DFT results

SiO2(101) (α-cristobalite, single SiOH: 4.9 nm⁻²), N atom (in a molecule with no bond to the surface; bonded to 2 C and Si; one of 2 alike) of intact adsorbed SiH(NMe2)3, θ = 0.61 nm⁻² by PBEsol ΔSCF on r2SCAN+rVV10 geometries (remark: not checked against measurements) => E_B(N 1s) − E_B(N 1s, N bonded to 2 C and Si in gas-phase SiH(NMe2)3) -0.01 eV